1. ruthenium interstitial in amorphous Ta4N5, relaxation started from the biggest holes in the network, averaged over sites: RPBE on r2SCAN geometries (remark: not checked against measurements; a learned potential made the glass; the glass settled further at some sites) solution energy with respect to elemental bulk Ru 1.11 eV
2. bare, unpassivated (0001) surface of the α polymorph of Al2O3, F atom (bonded to S, and to Al of the surface) of intact adsorbed SF6, coverage = 0.73/nm2: PBEsol ΔSCF on r2SCAN+rVV10 geometries (remark: its lab check passed, but had no case like this; less sure, as electrons probably drifted into a level that the hole pulls down) F 1s XPS binding energy referred to the vacuum level of the surface before adsorption and calibrated to a single measured peak 694.29 eV
3. Al(CH3) adlayer on the Ru(10-11) surface, 0.93 nm² surface supercell: optB88-vdW//rev-vdW-DF2 (remark: not checked against measurements; at best metastable in rev-vdW-DF2; a forced packing, past saturation) mean formation energy per adsorbate at 11.9 per nm², against Al(s), CH4(g) and H2(g) -0.65 eV, mean formation energy per adsorbate at 13.0 per nm², against Al(s), CH4(g) and H2(g) -0.40 eV
4. the asymmetric 22.6° grain boundary (13 -11 3)/(7 13 -9) (Σ13) in CsCl-type RuAl: PBEsol (remark: not checked against measurements) grain-boundary energy γ_GB 1.55 J/m2
5. AlH adsorbate on the Al/Sc-terminated Al3Sc(111) facet: RPBE//rev-vdW-DF2 (remark: the same calculation in rev-vdW-DF2 missed its lab check) ΔE_f vs. Al(s) and H2(g) -0.02 eV
6. bare Ge(100) in the p(2×2) buckled-dimer reconstruction, surface Ge atom (bonded to 3 Ge, and to Si of the adsorbate; 0.5 Å below the adsorbate-free surface's top heavy atom) beside reacted SiCl4 (split into Cl3Si (on Ge) and Cl (on Ge)), coverage = 0.78/nm2: r2SCAN ΔSCF on r2SCAN+rVV10 geometries (remark: its lab check passed, but had no case like this; a 3p hole stands in for the 3d one; other products may be lower) Ge 3d5/2 XPS binding energy referred to the vacuum level of the surface before adsorption and calibrated to a single measured peak 33.91 eV, Ge 3d5/2 chemical shift referenced to the substrate's own Ge 3d5/2 line 0.12 eV, initial-state part of BE(Ge 3d5/2) − BE(substrate Ge 3d5/2) 0.02 eV, ΔBE_final(Ge 3d5/2) vs. substrate peak 0.10 eV
7. the gas-phase ion-pair formation e⁻ + BH2(CO) → BH(CO)⁺ + H⁻ + e⁻: B2GP-PLYP-D3(BJ)//ωB97X-D3(BJ) (remark: not checked against measurements) thermochemical threshold at 0 K 12.43 eV
8. amorphous HfO2 with 6.7 OH per nm², surface Hf atom (bonded to 7 O; 2.5 Å below the adsorbate-free surface's top heavy atom) beside intact adsorbed AlMe3, coverage 0.84 per nm²: PBEsol ΔSCF on r2SCAN+rVV10 geometries (remark: its lab check passed, but had no case like this; one small patch, and a learned potential made the glass; its calibration, in a metal, may not carry over; a bond of the surface opens; less sure for a transition metal in a compound) Hf 4f7/2 XPS binding energy referred to the vacuum level of the surface before adsorption and calibrated to a single measured peak 20.75 eV
9. an adatom of Ti on free-standing monolayer 2H-MoSe2: rev-vdW-DF2 q at E_F = E_VBM + E_g/2 0.00 e
10. bond scission of adsorbed AlF2 that gives AlF* and F* on molybdenum (321): r2SCAN+rVV10//rev-vdW-DF2 (remark: this method puts whole depositions too far uphill) Δ_rE for separately adsorbed species -0.35 eV
11. gas-phase dissociation n-C3F7⁺ → C2F4 + CF3⁺, parent molecule: heptafluoropropyl radical: ωB97M-V//ωB97X-D3(BJ) (remark: not checked against measurements) dissociation energy at 0 K 1.67 eV
12. gaseous NbFCl4⁻, doublet, anion of: tetrachlorofluoroniobium: ωB97X-D3(BJ) lowest Hirshfeld spin population on a single Cl atom 0.04, maximum Hirshfeld atomic spin population for Cl 0.06
13. O vacancy in amorphous In–Ga–Zn–O with a cation ratio In:Ga:Zn of 2:3:1, realization no. 6 of the 174-atom cell: r2SCAN (remark: a learned potential made the glass; not checked against measurements; the RPA puts such levels lower in energy) trap depth below E_C of the (+2/0) level, with the energetically preferred site taken for each charge -0.42 eV
14. 4H-SiC in P63mc, B on C's site, 4H polytype, charge +1, spin 1, on the quasi-cubic site of C, about Cs symmetry, nucleus: Si with 3 C at 1.86 to 1.89 Å and 1 B at 2.01 Å, 2.01 Å from the atom with the most spin, mean of 2 alike: HSE06 (remark: the ground state is unsure) atomic spin population (Voronoi partitioning) 0.088 electrons, atomic p spin population ρ_p (PAW sphere) 0.047 electrons, d contribution to the site's PAW-sphere spin magnetisation 0.019 electrons
15. bare NiSi(010), in the setting Pnma, whose b is the shortest axis, MoCl5 adsorbed on a full inhibitor layer of aniline (bound by aniline → C6H6N* + H*; 2.7 per nm²), 1.13 nm² cell: rev-vdW-DF2//r2SCAN+rVV10 (remark: not checked against measurements; the slab has a lower form) molecular adsorption energy (negative if bound) -2.04 eV
16. amorphous In-Ga-Zn oxide (In:Ga:Zn = 5:1:6), O atom (bonded to 3 In and 1 Ga; 3.90 Å from the defect) at an O vacancy holding one H (charge +1; as H on metal; the missing O was bonded to 2 In and 2 Zn; nearest metals Zn at 2.2 Å, In at 2.2 Å, Zn at 2.6 Å, Zn at 2.6 Å and In at 2.7 Å): LAK on r2SCAN geometries (remark: such values missed their lab check; a learned potential made the glass) nuclear quadrupole coupling constant C_Q of ¹⁷O 2.08 MHz
17. hydroxylated m-ZrO2(-111), bridging OH coverage 4.5 nm⁻², reaction O-H* + Ru(EtCp)2 → O-Ru(EtCp)* + EtCpH (Ru(EtCp)2 = bis(ethylcyclopentadienyl)ruthenium) at a full inhibitor layer of 3-hexyne (bound by hexyne + H* → C6H11*; 3.0 per nm²), at a gas pressure of 10 Pa, in a 1.33 nm² simulation cell: transition-state theory on r2SCAN+rVV10 (remark: not checked against measurements; from a constrained structure, not a true saddle; with estimated vibrations) Arrhenius activation energy for reaction from the adsorbed state (250 °C) 5.60 eV, log10 of the pre-exponential factor for the reaction from the adsorbed state in s⁻¹ at 250 °C 12.5, common logarithm of the forward reaction rate coefficient (per second, from the adsorbed state) at 250 °C -41.4, base-10 logarithm of the reactive sticking coefficient, 250 °C -54.2
18. ScF3(100) (5-fold-coordinated site), reaction Sc(NMe2)* + F* + Ga(NMe2)3(g) → Sc(NMe2)2* + GaF(NMe2)2(g) at a top Sc atom (originally bonded to 5 F), surface unit cell of 1.62 nm²: ωB97M-V//r2SCAN+rVV10 (remark: not checked against measurements; a state may be metastable) reaction energy of ligand uptake 0.84 eV
19. PtSi (platinum silicide) in Pnma, orthorhombic, Cl at an interstitial site (Cl_{i}): r2SCAN + defect scattering theory (remark: not checked against measurements; the crystal distorts easily, so it may depend on the cell; a host atom left its site as it relaxed) direction-averaged residual resistivity per atomic percent in the dilute limit 48.4 μΩ cm per at.%
20. gas-phase reaction PMe2(NEtMe) → PMe2 + NEtMe: a collision-limit estimate on r2SCAN-D4//PBE0-D3(BJ) (remark: not checked against measurements) log10 of the upper limit to the high-pressure-limit rate constant (s⁻¹) at 200 °C -8.2, log10 of the upper limit to the high-pressure-limit rate constant (s⁻¹) at 300 °C -3.3, log10 of the upper limit to the high-pressure-limit rate constant (s⁻¹) at 400 °C 0.1
21. clean Co(0001), reaction MoCl5 → MoCl5* (between the inhibitors) at a full inhibitor layer of acetylacetone (enol) (bound by Hacac → C5H7O2* + ½ H2; 2.7 per nm²), at a gas pressure of 10 Pa, in a 1.47 nm² simulation cell: transition-state theory on rev-vdW-DF2//r2SCAN+rVV10 (remark: not checked against measurements; each molecule is taken to wait as the bound ion; from a constrained structure, not a true saddle; the adsorbed precursor is ionized, so this holds only at about one per cell; the inhibitors move aside, over an unknown barrier; the top may be a constrained point on the way into the layer; with estimated vibrations) Arrhenius activation energy for reaction from the adsorbed state (400 °C) 1.60 eV, common logarithm of the forward reaction rate coefficient (per second, from the adsorbed state) at 400 °C 0.5, log10 of the forward turnover frequency in s⁻¹ at 400 °C, neglecting the reverse reaction -4.5
22. interstitial O at the coincidence interface of NiAl(110) with Ru(0001), one solute atom per 0.93 nm², matched at 8:15 surface cells, rotated by 30°, Ru strained by -0.2% and -2.2%: PBEsol (remark: the same calculation in r2SCAN missed its lab check; an idealized interface, with no sites tried inside the Ru; the conductor would break within itself first) Rice-Wang embrittlement energy per solute atom, signed negative for embrittlers and positive for cohesion enhancers, solute ending up on the NiAl fracture surface -1.83 eV
23. α-quartz silicon dioxide in P3221, trigonal, Cr replacing Si (Cr_{Si}), charge +1, spin 1/2, about C2 symmetry, nucleus: O with 2 Si at 1.60 to 1.62 Å, 3.54 Å from the atom with the most spin, mean of 2 alike: DD-PBE0 on HSE06 geometries ¹⁷O isotropic hyperfine coupling constant -0.99 MHz, ¹⁷O anisotropic hfi parameter (A∥ − a)/2 -0.41 MHz, ¹⁷O quadrupolar coupling constant C_Q -5.45 MHz, atomic spin population (Voronoi partitioning) 0.001 electrons
24. Pt(111) surface carrying 1.2 adsorbed hydrogen atoms per nm², with no termination before adsorption, surface unit cell of 0.80 nm²: r2SCAN+rVV10 (remark: from a provisional projection; r2SCAN+rVV10's magnetism here may be an artefact) bond-averaged H-Pt ICOHP for added H atoms with Pt coordination number 1 -3.85 eV, mean H-Pt bond order (ICOBI) for added H bonded to 1 Pt 0.65
25. underdense amorphous InGaZnO4 of density 5.24 g/cm³, O atom (bonded to 1 In, 1 Ga and 2 Zn; 3.69 Å from the defect) at interstitial H (charge -1; as a hydroxyl; nearest metals In at 2.6 Å, In at 2.6 Å, Ga at 2.7 Å, Ga at 2.8 Å and In at 2.8 Å): LAK on r2SCAN geometries (remark: such values missed their lab check; a learned potential made the glass; metals trap two of the electrons, and in HSE06 such forms are almost never as stable as charge +1) nuclear quadrupole coupling constant C_Q of ¹⁷O -2.04 MHz
26. dissociative electron attachment to gas-phase SnBrI yielding SnBr⁻ + I: ωB97M-V//ωB97X-D3(BJ) (remark: not checked against measurements) thermochemical threshold at 0 K 1.19 eV
27. Mo native oxide, modeled as a-MoO3 with 4.1 OH/nm², reaction O-[C6H11]* + HfCl4 → O-HfCl3* + [C6H11]Cl at a full inhibitor layer of 3-hexyne (bound by hexyne + H* → C6H11*; 2.7 per nm²), 1.46 nm² surface unit cell: optB88-vdW//r2SCAN+rVV10 (remark: not checked against measurements; one patch of a glass that a learned potential made; other bonds change too) reaction energy from the separated reactants to the adsorbed products -0.69 eV, overall reaction energy, separated reactants to separated products -0.07 eV
28. substitutional nitrogen at the O site in the 180° polarization domain wall lying on (010) in Pca2_1 HfO2, DW type: tetragonal pattern conserved with no polar-layer offset, charge: -1, defect position in nonpolar parent cell: (0.25, 0.25, 0.25), site: 4-fold O, DW area per defect: 53 Å²: LDA on r2SCAN+rVV10 geometries (remark: not checked against measurements; uncorrected for its images' field, which can attract the wall) defect-to-DW binding energy (positive means attraction) 0.004 eV, magnitude of ΔE between the domains on either side of the wall 0.002 eV
29. CF4 adsorbed on the fluorinated wurtzite ZnO(10-10) surface with a surface F density of 11.9 nm⁻², 0.75 intact molecules per nm²: r2SCAN+rVV10 (remark: the surface is metastable, as it has a lower form) surface distortion energy 0.01 eV, energy cost of distorting the adsorbate from its free geometry to its adsorbed geometry 0.01 eV, interaction energy between the distorted adsorbate and distorted surface -0.35 eV, ΔE_c,nl on adsorption (nonlocal dispersion term) -0.19 eV, change in vibrational zero-point energy (ZPE) due to adsorption 0.02 eV, highest harmonic vibrational frequency of the adsorbate 1254 cm-1
30. one Li atom on free-standing monolayer 1T-ZrS2 with two S vacancies, one in each face and as close as they can be, where it lands, in a periodic sheet of 46 atoms: r2SCAN+rVV10 (remark: the spin state depends on the k-mesh) top filled electronic level, measured from the vacuum level on the side where the atom sits -4.76 eV, absolute LUMO level on the vacuum scale, atom side -4.63 eV
31. amorphous SiBCN with 8% H (modelled as Si28B24N54C8H10), one H2 molecule, at one cell's lowest site, centred 2.82 Å from the nearest atom of the undisturbed glass, closest contact H to H 2.68 Å, at rest: r2SCAN+rVV10 (remark: the glass is a bond-switching model; for the intact gas, which may also react with the glass) net charge of the molecule from Bader analysis 0.00 e, internuclear distance of the molecule's bond 0.749 angstrom, maximum atomic displacement of the glass 0.02 angstrom, ΔE_strain of the amorphous host 0.00 eV
32. Ti2N (dititanium nitride) in P42/mnm, tetragonal, F interstitial migration, along the fastest direction [001], p(F2) = 1 bar, assuming a dilute solution and no compound formation: RPBE + harmonic transition-state theory on rescaled r2SCAN geometries and vibrations (remark: not checked against measurements; beyond the dilute limit, so only a formal value) log10 permeability in atoms/(m·s) at 100 °C 43.3, log10 permeability in atoms/(m·s) at 400 °C 31.8, log10 permeability in atoms/(m·s) at 800 °C 26.6